Simulation summary

Ni-doped Σ5 (001) twist grain boundary of fcc Cu, solute in place of Cu, solute density per area 1.56 nm⁻² | r2SCAN (remark: the solute's site lies off the boundary plane) | min. Ni-Cu interatomic distance, d<sub>min</sub> 2.45 Å | Q<sub>Bader</sub> of solute Ni -0.08 e | additional expansion perpendicular to the boundary plane vs. the clean boundary -0.01 Å